DFT results

compound & space group & functional & remark & net magnetization [Bohr magnetons per atom] \\
\hline
Mn$_{4}$Fe & P2$_{1}$3, #198 & r2SCAN & - & 0.00 \\
TlBi & Pm-3m & r2SCAN+rVV10 & - & 0.00 \\
Nb$_{3}$O$_{7}$F & Cmm2, #35 & HSE06 & - & 0.00 \\
Ti$_{4}$B$_{2}$S$_{3}$ & P$\bar{6}$m2, #187 & r2SCAN & - & 0.00 \\
BONH$_{2}$ & P2$_{1}$2$_{1}$2$_{1}$, #19 & r2SCAN & - & 0.00 \\
CsSn$_{2}$I$_{5}$ & C2/m, #12 & r2SCAN+rVV10 & - & 0.00 \\
Cs$_{4}$CdPdTe$_{4}$ & Ibam, #72 & r2SCAN+rVV10 & - & 0.00 \\
Mn$_{2}$V$_{3}$F$_{10}$ & C2/m, #12 & r2SCAN+U & - & 0.07 \\
Nb2VB6 & R-3m & r2SCAN & - & 0.00 \\
Ti$_{4}$VMo$_{3}$C$_{8}$ & R$\bar{3}$m, #166 & PBEsol & - & 0.00 \\
LuZrCdTl$_{5}$ & P4mm, #99 & r2SCAN & the magnetic order is undecided & 0.08 \\
MnOs$_{2}$Al$_{3}$Ge$_{2}$ & P4/mmm, #123 & r2SCAN & - & 0.00 \\
Ag$_{3}$SbS$_{4}$ & Pmn2$_{1}$, #31 & HSE06 & - & 0.00 \\
V$_{6}$SiC$_{3}$ & P2$_{1}$/m, #11 & r2SCAN & - & 0.00 \\
Ba$_{6}$Pt$_{2}$Si & P$\bar{3}$m1, #164 & r2SCAN+rVV10 & the magnetic order is undecided & 0.00 \\
monocalcium gallate & P2$_{1}$2$_{1}$2$_{1}$, #19 & PBEsol & - & 0.00 \\